Calculated properties

According to PBE+D3(BJ), VHfSSe3 (space group P3m1) (spins ferromagnetic) has a density of states within about 0.4 eV of the Fermi level of 0.418 states/eV per atom, a spin polarisation near the Fermi level of 56.55 % and a largest spin moment on one atom of 1.166 μB. At the DFT (PBEsol) level, Ga5AlN4P2 (space group P3m1) (remark: doubtful: it includes the strain energy of another functional's geometry) shows a formation energy of -0.36 eV/atom. At the LAK level, Mg4SnSiO8 (space group F-43m) shows a volume of 10.4 Å³/atom. According to WC, WMo (space group Cmmm) has a calculated band gap of 0.00 eV.